Formula	Space group	Method	Magnetic moment [μB per atom]
rhombohedral Ba4Cu3O6(O2)	R3m	r2SCAN+U	0.00
1T-germanium ditelluride	-	r2SCAN+D4	0.00
orthorhombic CaTi5O11	Pnma	DFT (r2SCAN)	0.00
monoclinic NH4InSeS	C2	r2SCAN+rVV10	0.00
hexagonal Tl2O (thallium(I) oxide)	P63/mmc	r2SCAN+rVV10	0.00
orthorhombic Lu2BiO2	Amm2	r2SCAN+rVV10	0.00
orthorhombic KYZrO4	Pmmn	DFT (r2SCAN)	0.00
orthorhombic KAlOS	Cmce	DFT (r2SCAN)	0.00
cubic Tl3SbSe4	I-43m	r2SCAN+rVV10	0.00
C49 HfSi2	Cmcm	DFT (PBEsol)	0.00
scheelite-type cerium(IV) germanate	-	DFT (r2SCAN)	0.00
trigonal HgTe2	P3221	HSEsol	0.00
monoclinic KTlGa2S4	C2/c	r2SCAN+rVV10	0.00
monoclinic ThTe3 (thorium tritelluride)	P21/m	r2SCAN+rVV10	0.00
cubic Ge(SeO3)2	Pa-3	r2SCAN+rVV10	0.00
CaPt17S36	P2/m	HSE06+D3	0.00